Calculated properties

[DFT-HSE06] substitutional N on an O site near the amorphous HfO₂/amorphous InGaZn₄O₇ interface, 0.8 Å into the amorphous InGaZn4O7 from interface 2, at a site bonded to 1 Hf + 1 In + 2 Zn (remark: one site in one model; a metastable level; the glass itself may hold the carrier; includes a wider rearrangement of the stack; this method missed its lab check): transition level above valence band of amorphous InGaZn4O7 (+1/0) = 2.38 eV, transition level below conduction band of amorphous InGaZn4O7 (+1/0) = 0.09 eV, transition level above valence band of amorphous HfO2 (+1/0) = 2.41 eV, transition level below conduction band of amorphous HfO2 (+1/0) = 3.15 eV